DFT results

crystal & symmetry & system & functional & remark & result \\
\hline
ScHf6N8 & Fm-3m, #225 & (100)-oriented surface & r2SCAN meta-GGA & on the ScHf2N4 side of (100), next to Hf and N & barrier to splitting adsorbed H2 in r2SCAN 0.29 eV; barrier to splitting gaseous H2 in r2SCAN 0.1 eV; energy of H2's fragments side by side in r2SCAN -0.91 eV; transition-state energy for splitting H2 in r2SCAN 0.10 eV \\
CaLa2Ga & P4/mmm, #123 & (101)-oriented surface & r2SCAN meta-GGA & - & work function 2.30 eV \\
CuAl2-type FeGe2 & - & - & r2SCAN meta-GGA & - & volume 14.3 Å³/atom \\
ScZr5ZnSb & C2 & - & r2SCAN+rVV10 & - & density 6.43 g/cm³; energy above competing phases 75 meV/atom; cohesive energy 5.17 eV/atom; states at Fermi level 0.89 per eV per atom \\